Calculated properties

crystal	symmetry	system	method	band gap in PBEsol [eV]
monoclinic RbZrCl5	C2/m	compare: mixture	DFT (PBEsol)	2.90
tetragonal CaRh2P2	I4/mmm	compare: structure	DFT (PBEsol)	0.00
cubic YPd2In	Fm-3m	compare: structure	DFT (PBEsol)	0.00
hexagonal Zr5Sb4	P6_3/mcm	compare: mixture	DFT (PBEsol)	0.00